crystal & case & method & remark & length of the breaking Co-C bond in the transition state [Å] & abs(ν_imag) at the TS, rigid slab [cm-1] & total net Bader charge of the adsorbed species in the TS geometry [e] & zero-point energy contribution to the forward activation barrier [eV] \\
\hline
Co(CO)3(NO)* → Co(CO)2(NO)* + CO* on Cl-precovered (6.8 nm⁻²) Co/Si-terminated CoSi(100) & supercell area of 1.17 nm² & rev-vdW-DF2 & the surface itself rearranges; the layer rearranges into a higher form than its reference, and a lower one may exist & 2.66 & 204 & -1.96 & -0.09 \\